transition-state theory on rev-vdW-DF2//r2SCAN+rVV10 gives the reaction Mo(PhEt)2 → C16H19Mo* + H* (by C-H scission; Mo(PhEt)2 = bis(ethylbenzene)molybdenum) at a full inhibitor layer of butanethiol (bound by BuSH → C4H9* + S* + ½ H2; 2.7 per nm²) on W (110), bare (A = 1.48 nm², P = 10 Pa) (remark: not checked against measurements; a structure isn't fully relaxed; an unconfirmed saddle; the inhibitors move aside, over an unknown barrier; with estimated vibrations) a log10 γ (γ = reaction probability per collision) at 250 °C of -10.3.
rev-vdW-DF2//r2SCAN+rVV10 predicts that the reaction Ru(dmbd)(CO)3 → C9H9O3Ru* + H* (by C-H scission; Ru(dmbd)(CO)3 = tricarbonyl(2,3-dimethylbutadiene)ruthenium) on bare Pt(111) (1.07 nm² cell) (remark: r2SCAN+rVV10 missed its lab check on barriers; its electronic state is in doubt; the adsorbed molecule has a nearly broken bond) has an activation energy E_a referenced to the adsorbed state of 0.56 eV.
DFT-LDA predicts that a bilayer of α-In2Se3 (fourfold side down) on α-In2Se3 (fourfold side up) midway between AcBbA BcCaB and AcBbA CaAbC stacking (8 GPa out-of-plane compression, bottom-to-top site notation, anions capitalized) (remark: not checked against measurements; a layer's own planes slip at some shifts, so it may keep its form only by symmetry; the stacking is a saddle in r2SCAN+rVV10 once the layers' own planes may shear) has an energy (enthalpy) relative to AcBbA BcCaB stacking of 103.00 meV per unit cell and a vertical separation between the closest atomic planes of neighboring layers of 2.416 angstrom.
DD-r2SCAN gives the Li-H pair (Li_Zn–H_i) in InGaZnO4 [P2/m, #10] (ordered cation arrangement, net magnetization 1 μB (q = +1), 0 μB (q = 0)) (remark: from an extrapolated curve; such values missed their lab check) a Franck–Condon relaxation energy in charge state +1 after a vertical transition from charge state 0 of 1.02 eV and a Huang–Rhys S of the final charge state +1 after a vertical transition at the geometry of charge state 0 of 29.
ωB97M-V//ωB97X-D3(BJ) gives the gas-phase dissociative electron attachment e⁻ + SCl → S⁻ + Cl (remark: not checked against measurements) a 0 K thermochemical threshold energy of 0.88 eV.
r2SCAN+rVV10//rev-vdW-DF2 predicts that the reaction CCHCHCHC(C)CHC* + O* → CCHC(C)CHCHCC* + OH* on the Ru(0001) surface (remark: not checked against measurements) has a reaction energy at infinite separation of the adsorbed species of 0.89 eV.
DFT-LDA gives Be/Ge co-substituted wurtzite AlN with cation-site fractions of 12.5% Be and 12.5% Ge (zero pressure, one Al36Be6Ge6N48 SQS) a c-axis longitudinal acoustic velocity with piezoelectric stiffening of 10.29 km s⁻¹.
optB86b-vdW predicts that R-stacked bilayer MoSe2 sliding from the AbA BcB to the AbA CaC configuration (biaxial strain ε = +1%, site order: bottom to top, uppercase = anion) (remark: the same calculation in r2SCAN+rVV10 missed its lab check; sensitive to the choice of valence shells) has a domain wall width w_shear (FK model) of 3.62 nm.
RPBE-D3//r2SCAN+rVV10 gives chlorine atom adsorbed on an amorphous HfO2 film surface with 6.7 × 10¹⁴ OH/cm² (coverage of 0.84 × 10¹⁴ cm⁻²) (remark: not checked against measurements; one small patch, and a learned potential made the glass) an adsorption energy E_ads (negative = exothermic) of -1.36 eV and an E_ads (vs. ½ Cl2) of -0.07 eV.
PBE0-D3(BJ)//ωB97X-D3(BJ) gives the gas-phase dissociative electron attachment e⁻ + Hf(SiMe3)Cl3 → Hf(SiMe3)Cl2⁻ + Cl (remark: not checked against measurements; a ground state's spin is unsure) a 0 K thermochemical threshold energy of 4.31 eV.
ωB97M-V/SMD//B3LYP-D4 predicts that the breaking of the P–O linkage by HF in water for phosphosilicate glass modeled as the PO(OH)2-OPO(OH)2 cluster (microsolvated by 3 extra waters, 1 mol/L etchant, associative route) (remark: this method missed its lab check) has an E_el(product complex) − E_el(separated reactants) of -111.6 kJ/mol.
DFT-LDA predicts that a perovskite superlattice with SrTiO3 and BaTiO3 layered parallel to the (110) plane (3 and 1 cation planes in turn, stress-free, space group Pm, pseudocubic axes a ≤ b, single domain at 0 K and fixed strain) (remark: the same calculation in r2SCAN+rVV10 missed its lab check; a very soft mode makes the permittivity uncertain normal to the layers; functionals disagree over twofold along one direction; functionals disagree on how polar it is; the cell is polar, so this may be a frozen ferroelectric's response; omits the quantum motion that keeps real SrTiO3 non-polar) has an orientationally averaged static dielectric constant of 1140, an out-of-plane ε_s of 1840, a static dielectric tensor component ε_aa of 1260, a static permittivity ε_b of 1260 and an ε_c(0) of 900.
HSE06 hybrid DFT gives Cr on the Si site (Cr_Si) in alpha-quartz SiO2 [P3221, #154] (net magnetization 2 μB (q = 0), 3 μB (q = -1)) (remark: from an extrapolated curve; such barriers missed their lab check, and real ones can be far lower) a classical e⁻ capture barrier (CCD curve crossing, q_initial = 0) of 0.40 eV.
rev-vdW-DF2//r2SCAN+rVV10 gives the reaction SiH2CH3* + H* → SiH2* + CH4(g) (elimination from an adsorbed fragment; the group's CH3 leaves with the other site's H) at neighbouring atoms of two dimers in one row (Si-SiH2CH3 and Si-H) on otherwise H-covered Si(001) with a (2×1) reconstruction (2.36 nm² surface cell) (remark: not checked against measurements) a forward activation energy of 2.73 eV.
r2SCAN+rVV10//rev-vdW-DF2 gives the reaction Ti(CH3)(Cp)* → Ti(CH3)* + (Cp)* on Si-terminated C49-TiSi2(021) (axes a < c < b) (remark: the same calculation in rev-vdW-DF2 missed its lab check; a much lower path may exist; DFT didn't follow the whole path) a forward activation barrier from the adsorbed reactant of 1.80 eV.
optB88-vdW//r2SCAN+rVV10 gives the reaction Mo(CO)6 → Mo(CO)5* + CO at a full inhibitor layer of trichloro(propyl)silane (bound by Si(nPr)Cl3 + H* → SiC3H7Cl2* + HCl; 2.6 per nm²) on non-crystalline Si3N4 with 4.3 surface NH2 and 4.3 surface NH per square nanometer (1.16 nm² supercell) (remark: not checked against measurements; its edge-sharing tetrahedra may be unusually reactive; one patch of a glass that a learned potential made; the slab has a lower form) an apparent barrier (transition state vs. separated reactants) of 1.63 eV, an activation energy E_a referenced to the adsorbed state of 2.44 eV, an inhibitor-induced shift in transition-state energy (inhibited minus uninhibited surface, each at its best site) of 1.20 eV, a reaction energy with the products still adsorbed, referenced to the separated reactants of 0.94 eV and a ΔE_rxn (separated reactants → separated products) of 0.96 eV.
DFT (PBEsol) predicts that randomly placed Ge atoms on Si sites in NiSi [Pnma, #62] (defect-to-lattice-site ratio 12.0:100, corresponding to 24% of the silicon positions) has a typical spacing from one germanium atom to the closest other germanium atom of 3.16 angstrom, a typical interatomic distance from germanium to the closest silicon atom of 2.71 angstrom, a typical interatomic distance from germanium to the closest nickel atom of 2.32 angstrom, a typical spacing from one silicon atom to the closest other silicon atom of 2.67 angstrom, a typical interatomic distance from silicon to the closest nickel atom of 2.27 angstrom and a typical spacing from one nickel atom to the closest other nickel atom of 2.64 angstrom.
r2SCAN meta-GGA predicts that a Zn atom (bonded to 4 O; 3.74 Å from the defect) at interstitial H (charge -1; as H on metal; nearest metals Zn at 1.6 Å, Zn at 1.8 Å, In at 2.2 Å, Zn at 2.6 Å and Zn at 3.4 Å) in amorphous In-Zn-O with In:Zn = 1:3 (remark: not checked against measurements; a learned potential made the glass; usually not the lowest form at this charge; includes a lasting rearrangement of the glass; without the cell's charged background, about 0.2 eV higher per unit of positive charge; with the core hole its sign may differ) has an initial-state contribution to the Zn 1s binding energy shift from the average over Zn atoms in the defect-free film of -0.08 eV and an initial-state chemical shift of the Zn 1s XPS binding energy from the same atom's defect-free value of 0.03 eV.
r2SCAN ΔSCF on HSE06 geometries predicts that a Si atom (bonded to 3 O at 1.62 to 1.67 Å and 1 Si at 2.51 Å; 1.4 Å from the defect's centre; 2.4 Å into the amorphous SiO2 from the Si/SiO2 interface at the channel's upper face) at an O vacancy (charge 0; 2.2 Å into the amorphous SiO2 from the Si/SiO2 interface at the channel's upper face) in a stack of Hf0.5Zr0.5O2/SiO2 on Si(001) (remark: atoms' shifts narrowly missed their lab check; one small model of the interface; the frozen core made Si's shifts 12% too large in test molecules; includes this model's interface dipole) has a binding-energy shift of the Si 2p photoemission line from its mean position in the defect-free Si interior of 3.21 eV.
r2SCAN+rVV10 predicts that W3 cluster on Mo(110) (most stable of the structures adsorbed flat) has a shortest W-W distance in the cluster of 2.60 angstrom, a min. distance to a surface molybdenum atom of 2.42 angstrom, a net atomic charge summed over the cluster, Bader method of -0.52 e, a Hirshfeld-partitioned net spin moment on the supported cluster of 0.0 Bohr magnetons and an E_adh, frozen free-cluster reference (positive = bound) of 15.43 eV.
r2SCAN meta-GGA gives an O atom (bonded to 2 In, 1 Ga and 1 Zn at 1.91 to 2.24 Å) (the lower in coupling of 2 such) in amorphous oxide with a metal composition of In:Ga:Zn = 3:1:1 (quenched structure 1, no defects) (remark: such values missed their lab check; a learned potential made the glass; the sign means little, as η is near 1) an oxygen-17 quadrupolar coupling C_Q of -1.92 MHz and an asymmetry parameter η of the electric field gradient tensor of 0.91.
LAK on r2SCAN geometries predicts that an H atom (of a hydroxyl; nearest O at 0.988 and 1.91 Å; its O has Ga at 1.99 Å (which has 4 O), In at 2.24 Å (6 O), In at 2.25 Å (6 O)) at interstitial H (charge +1; as a hydroxyl; nearest metals In at 2.6 Å, Ga at 2.6 Å, In at 2.7 Å, Ga at 2.7 Å and Ga at 3.0 Å) in amorphous oxide with a metal composition of In:Ga:Zn = 2:2:1 (remark: such values missed their lab check, which had only other elements; a learned potential made the glass) has an electric quadrupole coupling constant C_Q of the ²H nucleus of 0.230 MHz and an asymmetry parameter η of the electric field gradient tensor of 0.05.
r2SCAN-D4//ωB97X-D3(BJ) gives the vapor-phase elimination of atomic F from HfF2(NH2) to give HfF(NH2) (remark: not checked against measurements; the spin-orbit correction may lower a closed shell slightly too much) a BDE at 0 K of 7.03 eV.
HSE06 ΔSCF on r2SCAN geometries gives the Li-vacancy pair (Li_Zn–Va_O) in ZnO (charge -1, atom: Zn with 3 O at 2.02 Å and 2 Zn at 2.67 to 2.68 Å, 1.7 Å from the defect) (remark: such values missed their lab check, which had only other elements) a Zn 2p BE shift vs. pristine crystal of -0.17 eV.